Calculated properties

Within GGA-PBEsol, orthorhombic Zr2Nb3CN4 [Immm] (remark: doubtful: the k-mesh, or the interpolation on it, may be too coarse) is found to have a DOS near EF (about ±0.2 eV) of 0.418 states/eV per atom.